RPBE on r2SCAN geometries predicts that Os on Ti's site in TiN [Fm-3m] (rich limits set by the pure elements or spontaneous vacancies, ignoring other compounds) (remark: not checked against measurements) has an Os impurity formation energy in the Ti-rich limit, referenced to bulk Os of 4.67 eV and an Os impurity formation energy in the N-rich limit, referenced to bulk Os of 2.90 eV. PBEsol on r2SCAN geometries predicts that a palladium dopant on a nitrogen site (PdN) in Ti2N (titanium nitride) [No. 136] (element-rich limits at μ_i = μ_i(pure element) or where a vacancy formation energy reaches zero, other compounds neglected) (remark: not checked against measurements) has a Pd impurity formation energy in the Ti-rich limit, referenced to bulk Pd of 2.98 eV and a Pd impurity formation energy in the N-rich limit, referenced to bulk Pd of 7.40 eV. RPBE on r2SCAN geometries predicts that the palladium interstitial (Pd(i)) in Ni2Si (nickel silicide) [No. 62] (remark: not checked against measurements; it pushes an atom of Ni off its site) has a dissolution energy of Pd, referenced to bulk Pd of 2.68 eV. PBEsol on r2SCAN geometries predicts that an osmium dopant on an aluminum site (OsAl) in RuAl intermetallic [No. 221] (element-rich limits at μ_i = μ_i(pure element) or where a vacancy formation energy reaches zero, other compounds neglected) (remark: not checked against measurements) has an Os impurity formation energy in the Ru-rich limit, referenced to bulk Os of 0.86 eV and an Os impurity formation energy in the Al-rich limit, referenced to bulk Os of 2.11 eV. optB86b-vdW on r2SCAN geometries predicts that a germanium dopant on an oxygen site (GeO) in IrO2 (iridium oxide) [No. 136] (remark: not checked against measurements) has a defect formation energy of dissolved Ge, chemical potentials set by bulk Ge and O2 of 5.34 eV. r2SCAN meta-GGA predicts that interstitial Nb in amorphous Si3N4 (for q = 0, averaged over cells with only the lowest-energy site of each counted) (remark: not checked against measurements; a learned potential made the glass; the guest binds to a flaw of the glass in some cells) has a dissolution energy relative to bulk Nb of 1.28 eV and a solution energy referenced to the isolated Nb atom of -5.14 eV. PBE0-D3(BJ) on r2SCAN+rVV10 geometries predicts that one NH3 molecule in GeO2 in the amorphous state (guest in the most stable position of one cell, its centre 2.45 Å from the nearest atom of the empty glass, nearest guest–host pair H–O at 1.96 Å) (remark: not checked against measurements; a learned potential made the glass) has an energy of solution from the gas phase (negative if energetically favourable) of -1.24 eV. r2SCAN+rVV10 on r2SCAN geometries gives an interstitial Co atom in amorphous SiOC with 9% C and no H (charge state +1, E_F at midgap, averaged over the lowest-energy site of each cell) (remark: not checked against measurements; the glass is a bond-switching model) a dissolution energy relative to bulk Co of 2.53 eV and a solution energy referenced to the isolated Co atom of -2.36 eV. r2SCAN meta-GGA predicts that one extra Sc atom in 7% F fluorosilicate glass (SiOF) (charge state +2, E_F at midgap, averaged over the lowest-energy site of each cell) (remark: not checked against measurements; the glass is a bond-switching model) has a dissolution energy relative to bulk Sc of 0.24 eV and a solution energy referenced to the isolated Sc atom of -3.77 eV. r2SCAN meta-GGA gives an iron dopant on a hafnium site (FeHf) in HfN (hafnium nitride) [No. 225] (element-rich limits at μ_i = μ_i(pure element) or where a vacancy formation energy reaches zero, other compounds neglected) (remark: not checked against measurements) a Fe impurity formation energy in the Hf-rich limit, referenced to bulk Fe of 2.43 eV and a Fe impurity formation energy in the N-rich limit, referenced to bulk Fe of 1.54 eV. DD-PBE0 on r2SCAN geometries gives an extra Co atom in amorphous GeSe (charge +3, Fermi level at mid-gap, mean over cells' lowest sites) (remark: not checked against measurements; a learned potential made the glass) a solution energy referenced to the isolated Co atom of -3.68 eV. PBEsol on rescaled r2SCAN geometries gives the sulfur interstitial (S(i)) in TiSi2 (titanium silicide) [No. 70] (preferred site, S chemical potential from S2(g)) (remark: not checked against measurements; the lowest interstitial has a host atom off its site, which may take a high barrier to reach) a dissolution energy neglecting zero-point vibrations of 1.49 eV and a solution energy including r2SCAN zero-point energy of 1.51 eV. PBEsol on r2SCAN geometries predicts that an interstitial metal atom, Mo, in a-SiN:H with hydrogen concentration of 20 at.% (charge state +1, E_F at midgap, averaged over the lowest-energy site of each cell) (remark: not checked against measurements; the glass is a bond-switching model) has a dissolution energy relative to bulk Mo of 2.94 eV and a solution energy referenced to the isolated Mo atom of -4.17 eV. r2SCAN meta-GGA predicts that a beryllium dopant on a nitrogen site (Be(N)) in V2N (vanadium nitride) [No. 162] (lowest-energy inequivalent site) (remark: not checked against measurements) has a defect formation energy of dissolved Be, chemical potentials set by bulk Be and N2 of 4.70 eV. r2SCAN+rVV10 on rescaled r2SCAN geometries gives one B atom captured by the N monovacancy in WN (tungsten nitride) [No. 221] (vacancy creation plus B insertion beside 6 W, B2H6 dissociating to supply B and give off H2, removed N at the pure element's chemical potential) (remark: not checked against measurements; a site further from the vacancy may bind it more) a dissolution energy neglecting zero-point vibrations of 3.05 eV and a solution energy including r2SCAN zero-point energy of 2.75 eV. RPBE on r2SCAN geometries gives an iridium dopant on a rhodium site (IrRh) in RhAl intermetallic [No. 221] (remark: not checked against measurements) a defect formation energy of dissolved Ir, chemical potentials fixed by bulk Ir and bulk Rh of 0.27 eV. RPBE on r2SCAN geometries predicts that a zinc dopant on a tantalum site (ZnTa) in Ta2N (tantalum nitride) [No. 162] (remark: not checked against measurements) has a defect formation energy of dissolved Zn, chemical potentials fixed by bulk Zn and bulk Ta of 2.18 eV. RPBE on r2SCAN geometries gives Ir on Si's site in NiSi2 [Fm-3m] (rich limits set by the pure elements or spontaneous vacancies, ignoring other compounds) (remark: not checked against measurements; may not be converged with the cell's size) an Ir impurity formation energy in the Ni-rich limit, referenced to bulk Ir of -0.90 eV and an Ir impurity formation energy in the Si-rich limit, referenced to bulk Ir of -0.43 eV. optB86b-vdW on r2SCAN geometries gives a gold dopant on a tantalum site (AuTa) in Ta2AlC (tantalum aluminum carbide) [No. 194] (remark: not checked against measurements) a defect formation energy of dissolved Au, chemical potentials fixed by bulk Au and bulk Ta of 2.75 eV. r2SCAN meta-GGA gives a gold dopant on a ruthenium site (AuRu) in RuSi (ruthenium silicide) [No. 221] (remark: not checked against measurements; may not be converged with the cell's size) a defect formation energy of dissolved Au, chemical potentials fixed by bulk Au and bulk Ru of 4.03 eV. PBEsol on r2SCAN geometries gives a gold dopant on a niobium site (AuNb) in NbSi2 (niobium silicide) [No. 180] (element-rich limits at μ_i = μ_i(pure element) or where a vacancy formation energy reaches zero, other compounds neglected) (remark: not checked against measurements) an Au impurity formation energy in the Nb-rich limit, referenced to bulk Au of 3.36 eV and an Au impurity formation energy in the Si-rich limit, referenced to bulk Au of 1.39 eV. PBEsol on r2SCAN geometries gives a tin dopant on a nitrogen site (SnN) in TaN (tantalum nitride) [No. 187] (element-rich limits at μ_i = μ_i(pure element) or where a vacancy formation energy reaches zero, other compounds neglected) (remark: not checked against measurements; may not be converged with the cell's size) a Sn impurity formation energy in the Ta-rich limit, referenced to bulk Sn of 9.52 eV and a Sn impurity formation energy in the N-rich limit, referenced to bulk Sn of 12.19 eV. PBEsol on rescaled r2SCAN geometries predicts that one I atom captured by the Ni monovacancy in NiSi (nickel silicide) [No. 62] (5 Ni and 4 Si around I, one Si hop giving V_Si + Si_Ni, vacancy E_f included, I uptake from HI with H2 evolution, removed Ni relative to its elemental phase) (remark: not checked against measurements) has a dissolution energy neglecting zero-point vibrations of 6.20 eV and a solution energy including r2SCAN zero-point energy of 6.22 eV. optB86b-vdW on r2SCAN geometries predicts that a sodium dopant on a titanium site (NaTi) in Ti2AlC (titanium aluminum carbide) [No. 194] (remark: not checked against measurements; a structure wasn't relaxed in its final electronic state) has a defect formation energy of dissolved Na, chemical potentials fixed by bulk Na and bulk Ti of 4.44 eV. optB86b-vdW on r2SCAN geometries predicts that a magnesium dopant on an aluminum site (MgAl) in TiAlN2 (titanium aluminum nitride) [No. 141] (alloy with ordered site occupancies) (remark: not checked against measurements) has a defect formation energy of dissolved Mg, chemical potentials fixed by bulk Mg and bulk Al of -0.14 eV. PBEsol on rescaled r2SCAN geometries gives one He atom captured by the Pd monovacancy in Pd2Si (palladium silicide) [No. 189] (most stable inequivalent Pd site, He with 5 Si + 12 Pd neighbours, including the vacancy formation energy, gaseous He reference, Pd removed to elemental Pd) (remark: not checked against measurements) a dissolution energy neglecting zero-point vibrations of 2.56 eV and a solution energy including r2SCAN zero-point energy of 2.64 eV. optB86b-vdW on r2SCAN geometries gives Ta on Al's site in AuAl2 [Fm-3m] (remark: not checked against measurements) a defect formation energy of dissolved Ta, chemical potentials fixed by bulk Ta and bulk Al of 2.03 eV. RPBE on r2SCAN geometries predicts that Zr on Nb's site in Nb2N [P-31m] (rich limits set by the pure elements or spontaneous vacancies, ignoring other compounds) (remark: not checked against measurements) has a Zr impurity formation energy in the Nb-rich limit, referenced to bulk Zr of -0.51 eV and a Zr impurity formation energy in the N-rich limit, referenced to bulk Zr of -1.73 eV. PBEsol on r2SCAN geometries predicts that interstitial Zn in amorphous Cu50Zr50 (relaxed from the largest voids, site-averaged) (remark: not checked against measurements; a learned potential made the glass) has a dissolution energy relative to bulk Zn of 0.01 eV. optB86b-vdW on r2SCAN geometries gives a gallium dopant on an aluminum site (GaAl) in Ni2Al3 intermetallic [No. 164] (lowest of the nonequivalent sites, elemental-reference or zero-vacancy-energy bounds for the rich limits, equilibrium with other compounds disregarded) (remark: not checked against measurements) a Ga impurity formation energy in the Ni-rich limit, referenced to bulk Ga of -0.71 eV and a Ga impurity formation energy in the Al-rich limit, referenced to bulk Ga of 0.31 eV. r2SCAN+rVV10 on r2SCAN geometries gives an extra Co atom in amorphous Zn2SiO4 (charge +3, Fermi level at mid-gap, mean over cells' lowest sites) (remark: not checked against measurements; a learned potential made the glass) a dissolution energy relative to bulk Co of 0.67 eV and a solution energy referenced to the isolated Co atom of -4.22 eV. PBEsol on rescaled r2SCAN geometries predicts that one C atom captured by the Al monovacancy in Ru2Al3 intermetallic [No. 139] (C–vacancy complex on the most favourable inequivalent Al site, first shell 4 Ru and 1 Al, with vacancy formation, C drawn from diamond, Al reservoir the pure element) (remark: not checked against measurements) has a dissolution energy neglecting zero-point vibrations of 2.50 eV.